Simulation summary

HgRh₂NiC (space group P4/mmm) | MACE-MPA-0 (machine-learned potential) | atomic volume 13 A^3/atom